DFT results

Bi4As2Se3 (P-3m1) by HSE06+D3 → theoretical VBM–CBM gap 0.74 eV
Mg2HfZrSb4 (P2/m) by r²SCAN → theoretical VBM–CBM gap 0.00 eV
CaCd2SSe2 (Imm2) by HISS+SOC → theoretical VBM–CBM gap 2.53 eV
Pb4Sb6S13 (P1), external pressure of 1.5 GPa by HISS+SOC → theoretical VBM–CBM gap 1.57 eV
Cd3Zn2Se3Te2 (Cm) by HSE06 → theoretical VBM–CBM gap 1.34 eV
cubic perovskite RbCaH3, (001) in-plane biaxial strain of +0.8% by PBEsol+D3(BJ) → theoretical VBM–CBM gap 3.01 eV
Ir5Ni (Pm), external pressure of 4 GPa by PBEsol+DMFT → theoretical VBM–CBM gap 0.00 eV
Tl4HClBr2 (P2/m) by DD-RSH-CAM → theoretical VBM–CBM gap 2.11 eV
Ta3VCrN5 (R3m) by PBEsol+DMFT → theoretical VBM–CBM gap 0.00 eV
La3FeGaS7 (P6_3), ferromagnetic order by HSE12s → theoretical VBM–CBM gap 3.33 eV
CrV2MoN4 (P3m1), P3m1 order with 9% unlike pairs by v2-sregTM → theoretical VBM–CBM gap 0.00 eV
Na4KI5 (R-3m), fixed Na4AgI5 cell by TASK → theoretical VBM–CBM gap 6.89 eV